[HSE06] beta-Si3N4 [P6_3/m, hexagonal], S on the N site (SN), charge -2, spin 1/2, on the N site with 3 Si at a mean 1.74 Å, about C1 symmetry, nucleus: Si with 4 N at 1.70 to 1.75 Å, 5.49 Å from the atom with the most spin (remark: this charge is never the stable one): N↑ − N↓ in the atom's Voronoi cell = 0.005 electrons, s contribution to the site's PAW-sphere spin magnetisation = 0.002 electrons, spin-up minus spin-down p occupation in the atom's PAW sphere = 0.003 electrons
[HSE06] c-Si, vacancy–Ge defect pair (VSi–GeSi), charge -1, spin 3/2, about C3v symmetry, nucleus: Si with 4 Si at 2.36 to 2.37 Å, 2.36 Å from the atom with the most spin, mean of 6 alike (remark: the ground state is unsure): N↑ − N↓ in the atom's Voronoi cell = 0.041 electrons, s contribution to the site's PAW-sphere spin magnetisation = 0.001 electrons, spin-up minus spin-down p occupation in the atom's PAW sphere = 0.009 electrons, atomic d spin population ρd (PAW sphere) = 0.004 electrons
[PBEsol on HSE06 geometries] 4H-SiC, O–O defect pair (OC–OC), 4H polytype, charge +1, spin 1/2, on the hexagonal site of C and the hexagonal site of C, about C1 symmetry, nucleus: Si with 4 C at 1.87 to 1.88 Å, 3.01 Å from the atom with the most spin (remark: this charge is never the stable one): N↑ − N↓ in the atom's Voronoi cell = 0.029 electrons
[HSE06] m-HfO2, Ta in an interstitial position (Ta_i), charge +2, spin 1/2, about C1 symmetry, nucleus: Hf with 7 O at 2.11 to 2.24 Å and 1 Ta at 2.76 Å, 2.76 Å from the atom with the most spin: N↑ − N↓ in the atom's Voronoi cell = 0.177 electrons, s contribution to the site's PAW-sphere spin magnetisation = 0.002 electrons, spin-up minus spin-down p occupation in the atom's PAW sphere = 0.006 electrons, atomic d spin population ρd (PAW sphere) = 0.131 electrons
[r2SCAN on HSE06 geometries] alpha-quartz SiO2, F–F defect pair (FO–FO), charge +1, spin 1/2, about C1 symmetry, nucleus: F with 1 Si at 1.59 Å, part of the defect, 2.68 Å from the atom with the most spin (remark: this charge is never the stable one): N↑ − N↓ in the atom's Voronoi cell = 0.109 electrons
[r2SCAN on HSE06 geometries] zinc-blende SiGe [F-43m], vacancy of Ge next to interstitial F, an ordered alloy, charge -1, spin 1, about Cs symmetry, nucleus: F with 1 Si at 1.63 Å, part of the defect, 2.84 Å from the atom with the most spin: N↑ − N↓ in the atom's Voronoi cell = 0.050 electrons
[r2SCAN on HSE06 geometries] C [Fd-3m, cubic], substitutional Cl dopant (ClC), charge -2, spin 1/2, about Cs symmetry, nucleus: C with 3 C at 1.48 to 1.49 Å and 1 Cl at 2.06 Å, with the most spin: N↑ − N↓ in the atom's Voronoi cell = 0.510 electrons
[PBEsol on HSE06 geometries] Si2N2O [Cmc21], P on Si's site, charge -2, spin 1/2, about C1 symmetry, nucleus: Si with 1 O at 1.63 Å and 3 N at 1.72 to 1.76 Å, 3.13 Å from the atom with the most spin (remark: this charge is never the stable one): N↑ − N↓ in the atom's Voronoi cell = 0.007 electrons
[r2SCAN on HSE06 geometries] HfSiO4 [I4_1/amd, tetragonal], antisite Si on the Hf sublattice (SiHf), charge +1, spin 1/2, about C1 symmetry, nucleus: Si with 5 O at 1.74 to 1.87 Å and 1 Si at 2.54 Å, part of the defect, 3.05 Å from the atom with the most spin (remark: a lower, rearranged state exists): N↑ − N↓ in the atom's Voronoi cell = -0.002 electrons